DFT results

With PBEsol, we obtain for monoclinic (P21/c) ZrO2 with uncompensated vacancies on 1.56% of the O sites (clamped to the polar phase's (111) plane at 0% biaxial strain, in its own lowest orientation, Zr32O63 cell) (remark: not checked against measurements; the monoclinic phase is strongly distorted) a shortest axis of the pseudocubic unit cell of 5.083 Å, an intermediate pseudocubic lattice constant of 5.187 Å and a longest pseudocubic lattice parameter of 5.393 Å.

Calculations on Ge incorporated on the Se sublattice in monoclinic arsenic(III) selenide (No. 14) (site 4e (2 × As, mean bond length 2.43 Å)) with r²SCAN+rVV10 yield a Bader charge on Ge for defect charge state q = +2 of 0.66 e, a Bader charge on Ge for defect charge state q = 0 of 0.36 e, a Bader charge on Ge for defect charge state q = -1 of 0.35 e and a Bader charge on Ge for defect charge state q = -2 of 0.20 e.

Calculations on the reaction MoCl5 → MoCl4* + Cl* (opening one of the surface's Si-Si bonds) on Si(100)-2×1:H, with a single H on every dimer atom (lateral cell area: 1.18 nm²) with r²SCAN+rVV10 yield a dTS(Mo–Si) of the bond formed in the reaction of 3.02 Å, a dTS(Cl–Si) of the bond formed in the reaction of 2.28 Å, a dTS(Mo–Cl) of the bond cleaved in the reaction of 2.64 Å, a Si-Si distance at the transition state, for a bond that the reaction breaks of 2.91 Å and a lower bound on the imaginary frequency along the reaction coordinate at the transition state of 162 cm⁻¹.

With ωB97M-V//ωB97X-D3(BJ), we obtain for the gas-phase dissociative ionization e⁻ + SiH3(dmae) → SiH2(dmae)⁺ + H + 2 e⁻ (dmae: 2-dimethylaminoethoxo) (remark: not checked against measurements) an Eth (thermochemical, 0 K) of 8.19 eV.

With r2SCAN, we obtain for Ta incorporated on the Cu sublattice in cubic Cu2O (dicopper oxide) (No. 224) (remark: the spin is unsure) a Ta site-projected magnetic moment inside the PAW augmentation sphere, defect charge -1 of 0.31 Bohr magnetons.

With r²SCAN+rVV10 with PBEsol's Born charges and ε∞, we obtain for rutile TiO2 ((111) film at -3% biaxial strain, space group Cm, the ideal rutile cell's axes a ≤ b, single domain at 0 K and fixed strain) (remark: this method missed its lab check; functionals disagree over twofold along one direction; functionals disagree on how polar it is; the cell is polar, so this may be a frozen ferroelectric's response; undoped rutile TiO2 comes out much too soft) a smallest principal component of the static permittivity tensor of 84.4, an intermediate principal component of the diagonalized static dielectric tensor of 140 and a largest eigenvalue of the static dielectric tensor of 570.

With LDA, we obtain for rutile TiO2 with 1 Ti replaced by Zr in a supercell of 8 formula units (fully strained epitaxial (101) film on MoO2, P1 phase, ideal rutile axes) (remark: the same calculation in r2SCAN+rVV10 missed its lab check; for one orientation of the dopants; the cell is polar, so this may be a frozen ferroelectric's response; r2SCAN+rVV10 missed a lab check of how strain shifts anatase's soft mode; undoped rutile TiO2 comes out much too soft) a soft TO mode frequency for E ∥ a of 46 cm⁻¹, a soft TO mode frequency for E ∥ b of 46 cm⁻¹, a wavenumber of the soft transverse optical phonon polarised along c of 99 cm⁻¹, a proportion of the ionic dielectric response along a arising from the soft phonon of 0.29, a fraction of the b-axis ionic permittivity due to the soft mode of 0.24 and a proportion of the ionic dielectric response along c arising from the soft phonon of 0.31.

Calculations on the (22-43) twin boundary of TaN with the WC structure with LDA + Landauer transport (remark: the same calculation in r2SCAN missed its lab check on pure metals' clean boundaries; sensitive to the cell, as the crystal has few channels; its magnetic state is unsure) yield a specific resistance (resistance × area) of 60.6 fΩ m², a mean probability of electron backscattering at the interface of 72.1 % and an area-normalized Landauer conductance of 0.01189 ×10¹⁵ S/m².